Calculated properties

## pristine Cu(111) compared to a-Ta₂O₅ with a surface OH density of 4.7 per nm², initial uptake of (cyclopentadienyl)trimethoxohafnium with no inhibitor, under 10 Pa of precursor
transition-state theory on rev-vdW-DF2//r2SCAN+rVV10 (no better than guessing on published processes) results
remark: this method missed its lab check on sticking probabilities; first steps on ideal surfaces, not a film's selectivity; one patch of a glass that a learned potential made; the limits are for a further step that takes 1 s or no time; the slab has a lower form; this approach missed its lab check on selectivity
lower bound on the base-10 logarithm of the uptake rate on Cu(111) relative to Ta₂O₅ at 350 °C: -8.4